According to r2SCAN meta-GGA, Pd5GeAs (P4/mmm, No. 123) has a free-carrier plasma energy without interband screening of 4.04 eV, a lowest principal unscreened plasma frequency of 3.89 eV, a −ε_1/ε_2 at 633 nm of 0.29, a solar absorptance of an opaque sample of 39 %, a luminous transmittance of a 10 nm thick film of 20 % and a hyperbolic window width of 0.00 eV.
According to r2SCAN+rVV10, Ca2Sn3Bi3 (P-62m) has a free-carrier plasma energy without interband screening of 3.19 eV, a lowest principal unscreened plasma frequency of 2.72 eV, a lowest bulk plasmon energy of 13.21 eV, a solar absorptance of an opaque sample of 42 %, a luminous transmittance of a 10 nm thick film of 10 % and a hyperbolic window width of 0.00 eV.
According to r2SCAN meta-GGA, Sc2IrGa3 intermetallic (Fmmm, No. 69) has a free-carrier plasma energy without interband screening of 3.86 eV, a lowest principal unscreened plasma frequency of 3.30 eV, a lowest bulk plasmon energy of 14.23 eV, a solar absorptance of an opaque sample of 44 %, a luminous transmittance of a 10 nm thick film of 21 % and a hyperbolic window width of 0.00 eV.
At the r2SCAN+rVV10 level, Sr3Ag2Bi4 intermetallic (C2/m, No. 12) shows a free-carrier plasma energy without interband screening of 1.69 eV, a lowest principal unscreened plasma frequency of 0.56 eV, a lowest bulk plasmon energy of 10.91 eV, a solar absorptance of an opaque sample of 50 %, a luminous transmittance of a 10 nm thick film of 34 % and a hyperbolic window width of 0.05 eV.
According to r2SCAN meta-GGA, NbIrB3 (Cmcm) has a free-carrier plasma energy without interband screening of 4.49 eV, a lowest principal unscreened plasma frequency of 3.25 eV, a solar absorptance of an opaque sample of 42 %, a luminous transmittance of a 10 nm thick film of 20 %, a hyperbolic window width of 0.00 eV and a mean imaginary part of the interband dielectric function from 800 to 2500 nm of 38.
According to r2SCAN meta-GGA, Mg2Sn5 intermetallic (Pmmn, No. 59) has a free-carrier plasma energy without interband screening of 5.73 eV, a lowest principal unscreened plasma frequency of 4.15 eV, a lowest bulk plasmon energy of 13.33 eV, a −ε_1/ε_2 at 633 nm of 1.0, a solar absorptance of an opaque sample of 20 % and a luminous transmittance of a 10 nm thick film of 13 %.
At the r2SCAN meta-GGA level, Mg2RhSn2 intermetallic (C2/m, No. 12) shows a free-carrier plasma energy without interband screening of 4.77 eV, a lowest principal unscreened plasma frequency of 3.51 eV, a lowest bulk plasmon energy of 14.03 eV, a −ε_1/ε_2 at 633 nm of 0.07, a solar absorptance of an opaque sample of 38 % and a luminous transmittance of a 10 nm thick film of 27 %.
According to r2SCAN meta-GGA, the yttrium titanium ruthenium silicide YTiRuSi2 (I-4m2, No. 119) has a free-carrier plasma energy without interband screening of 2.96 eV, a lowest principal unscreened plasma frequency of 2.38 eV, a lowest bulk plasmon energy of 17.83 eV, a solar absorptance of an opaque sample of 47 %, a luminous transmittance of a 10 nm thick film of 22 % and a hyperbolic window width of 0.00 eV.
According to r2SCAN meta-GGA, CaLaGa2 intermetallic (Amm2, No. 38) has a free-carrier plasma energy without interband screening of 2.44 eV, a lowest principal unscreened plasma frequency of 1.90 eV, a lowest bulk plasmon energy of 12.26 eV, a solar absorptance of an opaque sample of 48 %, a luminous transmittance of a 10 nm thick film of 25 % and a hyperbolic window width of 0.00 eV.
According to r2SCAN meta-GGA, CuAu2ZnGa intermetallic (P2_1/m, No. 11) has a free-carrier plasma energy without interband screening of 6.03 eV, a lowest principal unscreened plasma frequency of 5.80 eV, a lowest bulk plasmon energy of 12.19 eV, a −ε_1/ε_2 at 633 nm of 0.86, a solar absorptance of an opaque sample of 26 % and a luminous transmittance of a 10 nm thick film of 21 %.
At the r2SCAN meta-GGA level, SmZn3 intermetallic (Pnma, No. 62) shows a free-carrier plasma energy without interband screening of 3.43 eV, a lowest principal unscreened plasma frequency of 3.33 eV, a lowest bulk plasmon energy of 13.10 eV, a −ε_1/ε_2 at 633 nm of 0.00, a solar absorptance of an opaque sample of 40 % and a luminous transmittance of a 10 nm thick film of 22 %.
According to r2SCAN meta-GGA, the hafnium osmium phosphide HfOsP (P-62m, No. 189) has a free-carrier plasma energy without interband screening of 3.24 eV, a lowest principal unscreened plasma frequency of 2.28 eV, a lowest bulk plasmon energy of 22.86 eV, a solar absorptance of an opaque sample of 49 %, a luminous transmittance of a 10 nm thick film of 24 % and a hyperbolic window width of 0.00 eV.
According to r2SCAN meta-GGA, ScAgSn2 intermetallic (P4/mmm, No. 123) has a free-carrier plasma energy without interband screening of 5.63 eV, a lowest principal unscreened plasma frequency of 5.40 eV, a lowest bulk plasmon energy of 13.35 eV, a −ε_1/ε_2 at 633 nm of 0.34, a solar absorptance of an opaque sample of 33 % and a luminous transmittance of a 10 nm thick film of 20 %.
At the r2SCAN meta-GGA level, the barium rhodium gallium arsenide BaRh2GaAs (I4mm, No. 107) shows a free-carrier plasma energy without interband screening of 3.08 eV, a lowest principal unscreened plasma frequency of 2.65 eV, a lowest bulk plasmon energy of 10.99 eV, a −ε_1/ε_2 at 633 nm of 0.05, a solar absorptance of an opaque sample of 50 % and a luminous transmittance of a 10 nm thick film of 34 %.
At the r2SCAN meta-GGA level, La2Mg15Ag2 (R-3m) shows a free-carrier plasma energy without interband screening of 2.98 eV, a lowest principal unscreened plasma frequency of 2.65 eV, a lowest bulk plasmon energy of 10.37 eV, a −ε_1/ε_2 at 633 nm of 0.82, a solar absorptance of an opaque sample of 30 % and a luminous transmittance of a 10 nm thick film of 25 %.
At the r2SCAN meta-GGA level, CsCd2 (Imma) shows a free-carrier plasma energy without interband screening of 2.87 eV, a lowest principal unscreened plasma frequency of 2.54 eV, a lowest bulk plasmon energy of 6.31 eV, a solar absorptance of an opaque sample of 48 %, a luminous transmittance of a 10 nm thick film of 35 % and a hyperbolic window width of 0.00 eV.
According to r2SCAN meta-GGA, RuLaPO (P4/nmm, No. 129) has a free-carrier plasma energy without interband screening of 2.68 eV, a lowest principal unscreened plasma frequency of 0.59 eV, a lowest bulk plasmon energy of 0.78 eV, an interband absorption onset energy of 0.77 eV, an above-plasmon transparency window width of 0.00 eV and a solar absorptance of an opaque sample of 62 %.
At the r2SCAN+U level, the barium iron oxide Ba2FeO4 (I4/mmm, No. 139) shows a free-carrier plasma energy without interband screening of 2.13 eV, a lowest principal unscreened plasma frequency of 0.32 eV, a lowest bulk plasmon energy of 1.23 eV, an interband absorption onset energy of 0.37 eV, an above-plasmon transparency window width of 0.43 eV and a solar absorptance of an opaque sample of 74 %.
At the r2SCAN meta-GGA level, La2Au4ZnGa3 intermetallic (P-4m2, No. 115) shows a free-carrier plasma energy without interband screening of 4.28 eV, a lowest principal unscreened plasma frequency of 2.99 eV, a lowest bulk plasmon energy of 11.45 eV, a −ε_1/ε_2 at 633 nm of 0.35, a solar absorptance of an opaque sample of 37 % and a luminous transmittance of a 10 nm thick film of 30 %.
According to r2SCAN meta-GGA, Au5Si2Bi2 (P-1, No. 2) has a free-carrier plasma energy without interband screening of 4.59 eV, a lowest principal unscreened plasma frequency of 3.74 eV, a lowest bulk plasmon energy of 10.54 eV, a −ε_1/ε_2 at 633 nm of 0.38, a solar absorptance of an opaque sample of 35 % and a luminous transmittance of a 10 nm thick film of 20 %.
According to r2SCAN meta-GGA, the potassium molybdenum sulfide KMo3S3 (P6_3/m, No. 176) has a free-carrier plasma energy without interband screening of 1.83 eV, a lowest principal unscreened plasma frequency of 0.03 eV, a lowest bulk plasmon energy of 0.84 eV, an interband absorption onset energy of 2.08 eV, an above-plasmon transparency window width of 1.23 eV and a solar absorptance of an opaque sample of 65 %.
According to r2SCAN meta-GGA, MoCr4Ir intermetallic (F-43m, No. 216) has a free-carrier plasma energy without interband screening of 3.54 eV, a lowest principal unscreened plasma frequency of 3.36 eV, a lowest bulk plasmon energy of 12.46 eV, a −ε_1/ε_2 at 633 nm of 0.13, a solar absorptance of an opaque sample of 33 % and a luminous transmittance of a 10 nm thick film of 10 %.
According to r2SCAN meta-GGA, SrAu3Sn2 intermetallic (C2/m, No. 12) has a free-carrier plasma energy without interband screening of 4.12 eV, a lowest principal unscreened plasma frequency of 3.38 eV, a lowest bulk plasmon energy of 11.63 eV, a −ε_1/ε_2 at 633 nm of 0.33, a solar absorptance of an opaque sample of 35 % and a luminous transmittance of a 10 nm thick film of 21 %.
At the r2SCAN meta-GGA level, YbPuRu2 (R-3m) shows a free-carrier plasma energy without interband screening of 3.83 eV, a lowest principal unscreened plasma frequency of 3.69 eV, a lowest bulk plasmon energy of 16.14 eV, a solar absorptance of an opaque sample of 43 %, a luminous transmittance of a 10 nm thick film of 20 % and a hyperbolic window width of 0.00 eV.
According to r2SCAN meta-GGA, the yttrium ruthenium germanide Y3Ru2Ge7 (Cmmm, No. 65) has a free-carrier plasma energy without interband screening of 3.52 eV, a lowest principal unscreened plasma frequency of 2.08 eV, a lowest bulk plasmon energy of 16.80 eV, a solar absorptance of an opaque sample of 42 %, a luminous transmittance of a 10 nm thick film of 23 % and a hyperbolic window width of 0.00 eV.
At the r2SCAN meta-GGA level, the terbium copper silicide Tb3Cu4Si4 (Immm, No. 71) shows a free-carrier plasma energy without interband screening of 3.15 eV, a lowest principal unscreened plasma frequency of 2.43 eV, a lowest bulk plasmon energy of 15.94 eV, a solar absorptance of an opaque sample of 51 %, a luminous transmittance of a 10 nm thick film of 26 % and a hyperbolic window width of 0.00 eV.
At the r2SCAN meta-GGA level, In7Ga2 (P-31m) shows a free-carrier plasma energy without interband screening of 8.69 eV, a lowest principal unscreened plasma frequency of 8.63 eV, a lowest bulk plasmon energy of 11.39 eV, a −ε_1/ε_2 at 633 nm of 0.73, a solar absorptance of an opaque sample of 15 % and a luminous transmittance of a 10 nm thick film of 11 %.
At the r2SCAN meta-GGA level, Pd4PtCu7 intermetallic (P-3m1, No. 164) shows a free-carrier plasma energy without interband screening of 6.49 eV, a lowest principal unscreened plasma frequency of 5.37 eV, a −ε_1/ε_2 at 633 nm of 0.82, a solar absorptance of an opaque sample of 28 %, a luminous transmittance of a 10 nm thick film of 28 % and a hyperbolic window width of 0.00 eV.
According to r2SCAN meta-GGA, MgFeRuP2 (I-4m2) has a free-carrier plasma energy without interband screening of 2.57 eV, a lowest bulk plasmon energy of 21.92 eV, a solar absorptance of an opaque sample of 51 %, a luminous transmittance of a 10 nm thick film of 33 % and a mean imaginary part of the interband dielectric function from 800 to 2500 nm of 28.
At the r2SCAN meta-GGA level, Pd6Au5Al intermetallic (Immm, No. 71) shows a free-carrier plasma energy without interband screening of 5.62 eV, a lowest principal unscreened plasma frequency of 5.53 eV, a −ε_1/ε_2 at 633 nm of 0.48, a solar absorptance of an opaque sample of 36 %, a luminous transmittance of a 10 nm thick film of 27 % and a hyperbolic window width of 0.00 eV.
According to r2SCAN+rVV10, the copper magnesium aluminum telluride Cu2MgAlTe4 (I-42m, No. 121) has a free-carrier plasma energy without interband screening of 2.69 eV, a lowest principal unscreened plasma frequency of 2.41 eV, a lowest bulk plasmon energy of 1.34 eV, an above-plasmon transparency window width of 1.48 eV, a solar absorptance of an opaque sample of 72 % and a luminous transmittance of a 10 nm thick film of 88 %.
According to r2SCAN meta-GGA, CoPt3 intermetallic (P4/mmm, No. 123) has a free-carrier plasma energy without interband screening of 7.19 eV, a lowest principal unscreened plasma frequency of 5.86 eV, a −ε_1/ε_2 at 633 nm of 0.66, a solar absorptance of an opaque sample of 25 %, a luminous transmittance of a 10 nm thick film of 17 % and a hyperbolic window width of 0.00 eV.